Simulation summary

r2SCAN meta-GGA predicts that CaCu5 in F-43m (on the lattice of LaCu5) has a phonon-limited resistivity at 300 K of 33 μΩ cm. r2SCAN meta-GGA gives Zn$_2$SnSe$_4$ in No. 82 (remark: doubtful) a static dielectric constant of 10. SOGGA11 gives MgHfIr$_2$ in No. 225 a volume of 16 Å³ per atom. r2SCAN meta-GGA gives ScGaAlN$_3$ in No. 107 (P = 16 GPa) a lattice constant a of 2.991 Å, a lattice constant c of 12.41 Å, a density of 5.492 g/cm³, a mean distance to the nearest neighbour of 1.999 Å, a shortest distance from Sc to its first shell of neighbours of 2.116 Å and a longest distance from Sc to its first shell of neighbours of 2.159 Å. HSE06 hybrid DFT predicts that ScAlCO in P63mc (+1.6% uniaxial strain along [1-100], other dimensions held) has a theoretical band gap of 2.1 eV. HSEsol+SOC predicts that Zr$_4$S$_3$SeTe$_4$ in No. 156 (at the lattice parameters of Sn$_4$S$_3$SeTe$_4$) (remark: doubtful: the gap is so narrow that the bands may be crossed or inverted) has a theoretical band gap of 0.1 eV. SG4 gives Ti$_3$Ta$_2$Zn in No. 65 (remark: doubtful: it includes the strain energy of another functional's geometry) a formation energy of 0.0 eV per atom. HSE06 hybrid DFT gives BaPtP$_2$ in No. 10 a bulk modulus of 76 GPa. DFT (PBEsol) predicts that AgAu$_2$Al in No. 194 has a volume of 17 Å³ per atom. DFT (PBEsol) gives Ga2AlPSb2 in Imm2 a formation energy of -0.2 eV per atom. DFT (PBEsol) predicts that Ge$_7$C in No. 8 has a lowest optical phonon at the zone centre (negative if imaginary) of 48.96 cm⁻¹. DFT (PBEsol) gives SrAl$_2$TeSe$_3$ in No. 39 a static dielectric constant of 10.